First-principles data

zinc-blende InP (space group F-43m), Sb on In's site, neutral by HSE06 (remark: from a small supercell, whose images affect the defect strongly) -> shortest Sb–P distance around Sb (×4) 2.68 Å
zinc-blende boron phosphide, antimony replacing boron (SbB), electrically neutral by PBEsol (remark: rough, as its electronic state depends on the k-points) -> shortest Sb–P distance around Sb (×4) 2.40 Å, spring constant along the Sb–P axis for each of the 4 nearest P atoms 12.4 eV/Å²